Relaxed structures from a DFT study of interstitial Ga at the 30° Shockley partial in Si (Fd-3m)

They can include metastable forms and reference structures, such as a clean host or a free molecule. Learned potentials proposed many of the starting structures, and made any amorphous part.

The defect in the dipole's cell (GaSi576, charge +1), relaxed in r2SCAN:
577
Lattice="20.5541 -18.8822 0.9265 19.5229 18.8822 -0.7957 0 0 15.3992" pbc="T T T"
Si 11.993 9.029 -0.319
Si 27.567 9.825 -0.265
Si 16.5 5.888 -0.152
Si 25.38 6.672 -0.178
Si 25.362 9.021 -0.185
Si 14.233 9.809 -0.203
Si 14.261 12.177 -0.18
Si 16.55 3.532 -0.086
Si 23.223 3.531 -0.073
Si 23.171 5.883 -0.126
Si 18.725 6.667 -0.124
Si 18.707 9.023 -0.139
Si 20.931 9.806 -0.135
Si 20.941 12.162 -0.105
Si 16.503 12.949 -0.115
Si 23.16 12.949 -0.132
Si 23.195 15.305 -0.065
Si 21.016 2.739 -0.048
Si 16.563 15.308 -0.039
Si 18.804 16.105 -0.016
Si 12.379 -0.411 0.14
Si 18.913 -0.399 0.081
Si 14.551 0.389 0.067
Si 21.118 0.386 0.06
Si 12.423 -2.778 0.266
Si 25.755 -2.753 0.253
Si 28.088 -6.659 0.401
Si 10.289 -6.035 0.435
Si 10.284 -3.726 0.436
Si 30.331 -3.442 0.446
Si 30.325 -5.837 0.501
Si 8.049 -6.725 0.555
Si 5.878 -2.773 0.671
Si 32.603 -2.725 0.833
Si 5.953 -0.392 0.849
Si 3.789 0.41 0.941
Si 39.555 -0.41 1.069
Si 37.364 0.397 1.126
Si 4.065 2.764 1.163
Si 6.333 3.53 1.243
Si 32.86 -0.394 1.335
Si 6.378 5.895 1.319
Si 33.129 3.608 1.434
Si 33.136 5.949 1.481
Si 8.627 6.648 1.517
Si 28.697 6.721 1.612
Si 28.689 9.06 1.631
Si 10.876 9.841 1.578
Si 9.186 -0.624 1.717
Si 10.95 2.694 1.68
Si 30.918 2.879 1.671
Si 13.136 5.879 1.679
Si 26.503 5.897 1.734
Si 15.358 9.029 1.736
Si 24.253 9.8 1.749
Si 13.173 3.516 1.761
Si 26.544 3.543 1.789
Si 19.842 5.88 1.81
Si 15.367 6.667 1.757
Si 22.058 6.664 1.799
Si 22.038 9.017 1.787
Si 17.59 9.808 1.783
Si 24.255 12.149 1.775
Si 17.61 12.167 1.813
Si 19.839 12.952 1.829
Si 28.848 -0.382 1.95
Si 24.474 0.391 1.943
Si 17.678 2.743 1.862
Si 24.346 2.744 1.851
Si 19.895 3.526 1.866
Si 19.89 15.308 1.902
Si 22.115 16.106 1.884
Si 15.596 -0.4 2.041
Si 22.269 -0.403 1.976
Si 11.246 0.368 2.036
Si 17.801 0.391 2.002
Si 17.966 -16.116 2.098
Si 20.192 -15.319 2.079
Si 20.176 -3.537 2.112
Si 15.725 -2.754 2.127
Si 22.394 -2.755 2.118
Si 20.241 -12.962 2.151
Si 15.826 -12.157 2.205
Si 22.471 -12.178 2.167
Si 15.823 -9.807 2.23
Si 22.487 -9.819 2.196
Si 18.039 -9.026 2.192
Si 24.721 -9.041 2.243
Si 18.015 -6.673 2.179
Si 24.709 -6.678 2.222
Si 13.571 -5.905 2.243
Si 20.233 -5.891 2.169
Si 13.527 -3.552 2.192
Si 26.903 -3.527 2.22
Si 11.389 -9.063 2.349
Si 26.942 -5.891 2.3
Si 9.17 -2.884 2.328
Si 29.132 -2.711 2.306
Si 29.201 -9.851 2.401
Si 11.376 -6.725 2.371
Si 30.917 0.608 2.376
Si 31.452 -6.658 2.462
Si 6.942 -5.955 2.499
Si 6.962 -3.617 2.546
Si 33.702 -5.906 2.662
Si 33.751 -3.541 2.745
Si 7.257 0.365 2.698
Si 36.02 -2.778 2.821
Si 2.72 -0.407 2.859
Si 0.531 0.399 2.913
Si 36.306 -0.426 3.049
Si 34.15 0.389 3.179
Si 7.478 2.706 3.151
Si 34.205 2.771 3.317
Si 32.031 6.717 3.425
Si 9.748 3.433 3.536
Si 9.753 5.825 3.476
Si 29.792 6.023 3.541
Si 11.993 9.03 3.531
Si 29.78 3.712 3.565
Si 11.988 6.649 3.577
Si 14.232 9.812 3.649
Si 27.58 9.814 3.583
Si 14.317 2.736 3.727
Si 27.644 2.768 3.717
Si 16.494 5.883 3.699
Si 23.18 5.883 3.721
Si 18.72 6.665 3.726
Si 25.39 6.675 3.669
Si 18.707 9.022 3.71
Si 25.368 9.025 3.662
Si 20.93 9.807 3.715
Si 14.256 12.181 3.675
Si 20.946 12.164 3.743
Si 16.498 12.951 3.741
Si 23.168 12.951 3.716
Si 27.699 0.405 3.844
Si 21.024 2.741 3.799
Si 16.542 3.526 3.766
Si 23.231 3.529 3.774
Si 16.554 15.31 3.821
Si 23.216 15.308 3.78
Si 18.793 16.105 3.841
Si 18.953 -0.397 3.918
Si 25.527 -0.403 3.911
Si 14.438 0.386 3.948
Si 21.157 0.389 3.897
Si 21.278 -16.116 3.997
Si 16.89 -15.311 4.049
Si 23.52 -15.321 4.022
Si 19.055 -2.75 4.026
Si 12.226 -0.428 4.046
Si 16.921 -12.955 4.113
Si 23.577 -12.962 4.095
Si 19.141 -12.171 4.085
Si 19.147 -9.814 4.114
Si 21.371 -9.033 4.118
Si 21.35 -6.677 4.103
Si 16.903 -5.892 4.105
Si 23.576 -5.899 4.131
Si 16.848 -3.54 4.052
Si 23.523 -3.543 4.065
Si 12.416 -2.774 4.123
Si 25.744 -2.749 4.106
Si 25.819 -12.188 4.161
Si 12.51 -9.833 4.244
Si 25.844 -9.821 4.182
Si 14.715 -9.028 4.164
Si 14.693 -6.679 4.155
Si 28.085 -9.041 4.299
Si 28.093 -6.661 4.252
Si 10.245 -5.913 4.292
Si 10.225 -3.553 4.3
Si 30.348 -3.455 4.294
Si 8.046 -6.723 4.406
Si 30.332 -5.844 4.35
Si 5.919 -2.792 4.513
Si 6.133 -0.43 4.637
Si 32.632 -2.738 4.666
Si 3.926 0.391 4.746
Si 30.935 0.613 4.815
Si 39.505 -0.41 4.959
Si 37.317 0.396 5.027
Si 4.084 2.755 5.003
Si 32.994 -0.411 5.059
Si 6.347 3.519 5.077
Si 6.386 5.887 5.16
Si 33.137 3.619 5.261
Si 33.143 5.956 5.328
Si 30.935 2.879 5.393
Si 8.632 6.645 5.363
Si 10.875 9.84 5.429
Si 10.922 2.68 5.545
Si 13.127 5.869 5.533
Si 28.694 6.726 5.501
Si 28.688 9.063 5.501
Si 13.158 3.501 5.615
Si 26.534 3.551 5.64
Si 26.498 5.902 5.592
Si 15.361 6.66 5.608
Si 22.06 6.664 5.645
Si 15.356 9.023 5.584
Si 22.037 9.016 5.635
Si 17.59 9.803 5.633
Si 24.252 9.797 5.598
Si 24.25 12.146 5.629
Si 28.971 -0.369 5.707
Si 17.683 2.745 5.707
Si 24.339 2.745 5.708
Si 19.898 3.527 5.713
Si 19.844 5.881 5.656
Si 17.613 12.162 5.66
Si 19.843 12.95 5.676
Si 19.898 15.307 5.746
Si 22.125 16.107 5.725
Si 15.631 -0.401 5.845
Si 17.826 0.393 5.823
Si 24.438 0.391 5.828
Si 20.187 -15.317 5.937
Si 22.243 -0.404 5.852
Si 17.961 -16.116 5.958
Si 20.238 -12.96 6.004
Si 22.468 -12.174 6.02
Si 22.487 -9.815 6.047
Si 18.04 -9.024 6.044
Si 18.014 -6.672 6.033
Si 20.231 -5.892 6.022
Si 13.534 -3.555 6.04
Si 20.174 -3.538 5.964
Si 15.731 -2.754 5.969
Si 22.389 -2.756 5.97
Si 11.09 0.348 5.987
Si 15.83 -12.152 6.051
Si 15.825 -9.804 6.08
Si 24.721 -9.036 6.095
Si 24.714 -6.673 6.071
Si 13.577 -5.907 6.085
Si 26.948 -5.883 6.146
Si 26.914 -3.516 6.064
Si 29.151 -2.699 6.139
Si 11.389 -9.066 6.173
Si 11.38 -6.729 6.171
Si 29.202 -9.854 6.25
Si 31.448 -6.66 6.317
Si 9.144 -2.874 6.306
Si 6.936 -5.959 6.354
Si 6.944 -3.622 6.425
Si 33.694 -5.903 6.52
Si 33.738 -3.536 6.605
Si 36 -2.769 6.679
Si 2.782 -0.406 6.659
Si 0.59 0.398 6.726
Si 7.091 0.394 6.651
Si 36.175 -0.407 6.936
Si 9.142 -0.621 6.961
Si 7.449 2.724 7.021
Si 33.976 0.418 7.052
Si 34.168 2.782 7.167
Si 9.746 5.83 7.331
Si 32.03 6.723 7.272
Si 9.733 3.441 7.392
Si 29.839 3.571 7.378
Si 29.827 5.925 7.385
Si 11.984 6.649 7.428
Si 11.993 9.028 7.381
Si 27.567 9.825 7.433
Si 16.5 5.888 7.548
Si 25.379 6.674 7.521
Si 25.362 9.022 7.514
Si 14.234 9.808 7.498
Si 14.261 12.175 7.52
Si 27.824 0.419 7.626
Si 14.331 2.736 7.574
Si 27.656 2.767 7.554
Si 16.55 3.532 7.614
Si 23.221 3.531 7.625
Si 23.17 5.883 7.573
Si 18.725 6.666 7.576
Si 18.708 9.022 7.561
Si 20.931 9.805 7.565
Si 20.941 12.162 7.595
Si 16.503 12.95 7.585
Si 23.16 12.948 7.568
Si 23.196 15.304 7.635
Si 25.619 -0.399 7.729
Si 21.015 2.74 7.651
Si 16.563 15.309 7.66
Si 18.805 16.105 7.685
Si 21.292 -16.116 7.841
Si 12.38 -0.411 7.839
Si 18.911 -0.399 7.779
Si 14.552 0.389 7.766
Si 21.115 0.386 7.757
Si 16.868 -15.315 7.901
Si 23.532 -15.324 7.863
Si 23.582 -12.964 7.939
Si 19.135 -12.173 7.937
Si 16.84 -3.537 7.904
Si 23.528 -3.538 7.912
Si 19.048 -2.751 7.878
Si 25.753 -2.749 7.95
Si 16.913 -12.958 7.964
Si 25.825 -12.194 8.005
Si 19.147 -9.816 7.964
Si 25.845 -9.825 8.03
Si 14.709 -9.03 8.015
Si 21.371 -9.033 7.969
Si 14.683 -6.681 8.008
Si 21.354 -6.676 7.952
Si 16.894 -5.891 7.957
Si 23.58 -5.896 7.979
Si 12.423 -2.778 7.965
Si 12.495 -9.814 8.094
Si 28.084 -9.043 8.147
Si 28.088 -6.662 8.101
Si 10.289 -6.035 8.134
Si 10.285 -3.726 8.136
Si 30.331 -3.45 8.143
Si 30.324 -5.841 8.202
Si 8.049 -6.725 8.254
Si 5.879 -2.773 8.371
Si 32.602 -2.725 8.527
Si 5.954 -0.392 8.55
Si 3.79 0.409 8.642
Si 39.557 -0.41 8.772
Si 37.367 0.397 8.825
Si 4.066 2.764 8.863
Si 6.334 3.53 8.943
Si 32.838 -0.385 8.97
Si 6.377 5.894 9.018
Si 33.121 3.614 9.128
Si 33.137 5.952 9.177
Si 8.627 6.647 9.217
Si 30.909 2.892 9.331
Si 28.696 6.725 9.308
Si 28.688 9.062 9.332
Si 10.876 9.838 9.278
Si 9.187 -0.625 9.416
Si 10.95 2.694 9.38
Si 13.136 5.879 9.379
Si 26.501 5.901 9.434
Si 15.358 9.029 9.436
Si 24.254 9.799 9.449
Si 24.342 2.745 9.549
Si 13.174 3.516 9.461
Si 26.537 3.549 9.479
Si 19.842 5.88 9.51
Si 15.367 6.667 9.458
Si 22.059 6.664 9.499
Si 22.038 9.017 9.487
Si 17.591 9.807 9.483
Si 24.255 12.148 9.475
Si 17.61 12.166 9.512
Si 19.839 12.951 9.529
Si 28.824 -0.385 9.617
Si 24.464 0.391 9.633
Si 17.679 2.743 9.562
Si 19.896 3.526 9.567
Si 19.891 15.308 9.601
Si 22.115 16.106 9.584
Si 15.596 -0.4 9.741
Si 22.263 -0.403 9.674
Si 11.247 0.368 9.736
Si 17.802 0.391 9.702
Si 17.967 -16.116 9.797
Si 20.193 -15.319 9.78
Si 20.175 -3.537 9.811
Si 15.726 -2.754 9.827
Si 22.392 -2.755 9.816
Si 20.241 -12.962 9.851
Si 15.825 -12.154 9.903
Si 22.471 -12.179 9.867
Si 15.823 -9.806 9.929
Si 22.487 -9.819 9.896
Si 18.039 -9.025 9.892
Si 24.72 -9.042 9.943
Si 18.015 -6.673 9.879
Si 24.707 -6.68 9.921
Si 13.572 -5.904 9.942
Si 20.233 -5.891 9.869
Si 13.527 -3.552 9.892
Si 26.899 -3.53 9.915
Si 30.891 0.621 9.865
Si 11.388 -9.062 10.048
Si 26.939 -5.893 9.998
Si 9.171 -2.884 10.027
Si 29.124 -2.709 9.994
Si 29.201 -9.853 10.101
Si 11.376 -6.724 10.071
Si 31.451 -6.661 10.161
Si 6.943 -5.956 10.199
Si 6.962 -3.618 10.246
Si 33.7 -5.908 10.362
Si 33.746 -3.543 10.437
Si 7.258 0.365 10.398
Si 36.014 -2.777 10.518
Si 2.721 -0.408 10.561
Si 0.531 0.399 10.613
Si 36.286 -0.422 10.74
Si 34.121 0.387 10.831
Si 7.478 2.706 10.851
Si 34.199 2.767 11.004
Si 32.03 6.718 11.121
Si 9.748 3.433 11.236
Si 29.775 3.719 11.216
Si 9.753 5.824 11.176
Si 29.789 6.029 11.24
Si 11.993 9.029 11.232
Si 11.988 6.648 11.277
Si 14.232 9.812 11.35
Si 27.58 9.814 11.283
Si 14.317 2.736 11.427
Si 27.64 2.774 11.404
Si 16.494 5.883 11.399
Si 23.18 5.883 11.422
Si 18.721 6.664 11.426
Si 25.39 6.675 11.369
Si 18.707 9.022 11.41
Si 25.368 9.025 11.364
Si 20.931 9.807 11.415
Si 14.255 12.182 11.374
Si 20.947 12.164 11.442
Si 16.498 12.951 11.44
Si 23.169 12.95 11.416
Si 27.675 0.409 11.496
Si 21.025 2.741 11.501
Si 16.543 3.526 11.466
Si 23.232 3.53 11.474
Si 16.552 15.309 11.515
Si 23.217 15.308 11.48
Si 18.791 16.104 11.54
Si 18.954 -0.397 11.619
Si 25.511 -0.405 11.603
Si 14.439 0.386 11.648
Si 21.157 0.388 11.598
Si 21.278 -16.116 11.697
Si 16.885 -15.313 11.745
Si 23.52 -15.322 11.722
Si 19.056 -2.75 11.726
Si 12.226 -0.428 11.746
Si 16.919 -12.957 11.81
Si 23.576 -12.963 11.795
Si 19.139 -12.172 11.784
Si 19.146 -9.815 11.813
Si 21.37 -9.034 11.817
Si 21.349 -6.678 11.802
Si 16.903 -5.892 11.805
Si 23.575 -5.9 11.83
Si 16.848 -3.54 11.752
Si 23.52 -3.544 11.763
Si 12.416 -2.774 11.822
Si 25.74 -2.75 11.801
Si 25.819 -12.188 11.86
Si 12.51 -9.832 11.943
Si 25.843 -9.821 11.882
Si 14.715 -9.028 11.864
Si 14.693 -6.679 11.855
Si 28.091 -6.662 11.949
Si 28.084 -9.042 11.998
Si 10.245 -5.913 11.992
Si 30.329 -5.846 12.047
Si 10.226 -3.553 12
Si 30.34 -3.457 11.984
Si 8.046 -6.722 12.107
Si 5.92 -2.792 12.213
Si 6.133 -0.43 12.336
Si 30.916 0.614 12.306
Si 32.623 -2.742 12.358
Si 3.926 0.391 12.446
Si 32.968 -0.408 12.727
Si 39.498 -0.41 12.657
Si 37.305 0.397 12.717
Si 4.085 2.755 12.703
Si 6.347 3.519 12.776
Si 6.386 5.888 12.859
Si 33.137 3.612 12.952
Si 33.14 5.951 13.023
Si 30.928 2.879 13.051
Si 8.632 6.646 13.063
Si 10.875 9.841 13.128
Si 10.922 2.68 13.244
Si 13.127 5.869 13.233
Si 28.692 6.727 13.198
Si 28.688 9.064 13.203
Si 28.953 -0.373 13.347
Si 13.158 3.501 13.315
Si 26.539 3.548 13.335
Si 26.498 5.901 13.293
Si 15.361 6.66 13.308
Si 22.06 6.664 13.345
Si 15.356 9.023 13.284
Si 22.037 9.016 13.335
Si 17.59 9.803 13.332
Si 24.252 9.798 13.299
Si 24.25 12.146 13.329
Si 17.683 2.744 13.408
Si 24.342 2.745 13.41
Si 19.899 3.527 13.414
Si 19.844 5.881 13.357
Si 17.613 12.162 13.359
Si 19.843 12.95 13.375
Si 19.897 15.308 13.444
Si 22.124 16.107 13.424
Si 15.631 -0.401 13.546
Si 17.827 0.392 13.524
Si 24.441 0.392 13.528
Si 20.185 -15.318 13.636
Si 22.245 -0.404 13.554
Si 17.956 -16.117 13.654
Si 20.237 -12.961 13.703
Si 15.828 -12.155 13.749
Si 22.467 -12.174 13.72
Si 22.487 -9.814 13.746
Si 18.039 -9.026 13.743
Si 18.013 -6.673 13.733
Si 20.231 -5.892 13.721
Si 13.534 -3.555 13.74
Si 20.173 -3.538 13.664
Si 15.731 -2.754 13.669
Si 22.39 -2.757 13.67
Si 11.089 0.348 13.686
Si 15.823 -9.806 13.779
Si 24.722 -9.035 13.794
Si 24.714 -6.671 13.77
Si 13.577 -5.907 13.784
Si 26.949 -5.881 13.845
Si 26.91 -3.512 13.76
Si 29.149 -2.698 13.832
Si 29.202 -9.853 13.95
Si 11.389 -9.066 13.873
Si 11.38 -6.729 13.871
Si 31.447 -6.657 14.015
Si 9.144 -2.873 14.005
Si 6.936 -5.958 14.055
Si 6.944 -3.621 14.125
Si 33.693 -5.9 14.219
Si 33.735 -3.53 14.301
Si 36 -2.774 14.376
Si 2.779 -0.406 14.357
Si 0.586 0.398 14.423
Si 7.092 0.394 14.351
Si 36.177 -0.413 14.632
Si 9.142 -0.621 14.661
Si 7.449 2.724 14.721
Si 33.965 0.407 14.755
Si 34.159 2.777 14.866
Ga 30.909 0.754 15.034
Si 9.746 5.83 15.03
Si 32.038 6.723 14.972
Si 9.733 3.442 15.092
Si 29.842 3.572 15.087
Si 29.833 5.936 15.083
Si 11.984 6.649 15.128
Si 27.834 0.41 15.328
Si 14.33 2.736 15.273
Si 27.657 2.763 15.255
Si 25.617 -0.406 15.432
Si 21.291 -16.116 15.54
Si 16.866 -15.32 15.6
Si 23.531 -15.323 15.562
Si 23.582 -12.964 15.638
Si 19.133 -12.175 15.636
Si 16.84 -3.537 15.604
Si 23.528 -3.539 15.613
Si 19.048 -2.751 15.578
Si 16.909 -12.961 15.663
Si 25.825 -12.193 15.704
Si 19.145 -9.817 15.664
Si 25.846 -9.824 15.729
Si 14.71 -9.03 15.715
Si 21.37 -9.034 15.668
Si 14.683 -6.681 15.708
Si 21.354 -6.676 15.652
Si 16.894 -5.891 15.656
Si 23.581 -5.896 15.679
Si 12.496 -9.813 15.794
Si 28.085 -9.041 15.847
